Computed values

MgRh2Ga2 (P4/mbm, #127) | r²SCAN | ratio of absorption cross-section to particle volume for a small sphere suspended in water at wavelengths of 400 to 700 nm 21 μm²/μm³ | ratio of absorption cross-section to particle volume for a small sphere suspended in water at wavelengths of 700 to 1350 nm 7.3 μm²/μm³
Tl3Re2NBr10 (I4/mmm) | r²SCAN+rVV10 shifted to the HSE06 gap | zero-frequency electronic refractive index 2.36 | ε∞ 5.59 | refractive index at a wavelength of 589 nm 2.62 | long-wavelength birefringence 0.087 | Δn(589 nm) 0.037 | absorption threshold for vertical transitions at α = 1 μm⁻¹ 1.97 eV